First-principles data

## SiCl2F2 on the Si-terminated (110) surface of Mo5Si3
rev-vdW-DF2 results
r(F–Si) within the adsorbate: 1.58 Å
r(Si–Cl) within the adsorbate: 2.02 Å

## SiF3I adsorbed on Si-terminated NiSi2(111)
rev-vdW-DF2 results
r(F–Si) within the adsorbate: 1.58 Å
r(Si–I) within the adsorbate: 2.41 Å

## SiH3F adsorbed on the Si-terminated (10-11) surface of hexagonal MoSi2
rev-vdW-DF2 results
r(F–Si) within the adsorbate: 1.61 Å
longest silicon-hydrogen bond length in the adsorbate: 1.50 Å

## SiFI3* on Ni/Si-terminated NiSi(111)
rev-vdW-DF2 results
r(F–Si) within the adsorbate: 1.60 Å
longest silicon-iodine bond length in the adsorbate: 2.49 Å

## adsorbed SiF2I2 on the Si-terminated (011) facet of PtSi (axes chosen so that b < a < c)
rev-vdW-DF2 results
r(F–Si) within the adsorbate: 1.59 Å
longest silicon-iodine bond length in the adsorbate: 2.43 Å

## SiCl2F2 on the Si-terminated (111) surface of CoSi2
rev-vdW-DF2 results
r(F–Si) within the adsorbate: 1.58 Å
r(Si–Cl) within the adsorbate: 2.02 Å

## SiCl2F2 adsorbed on Si-terminated tetragonal WSi2(112)
rev-vdW-DF2 results
r(F–Si) within the adsorbate: 1.58 Å
r(Si–Cl) within the adsorbate: 2.02 Å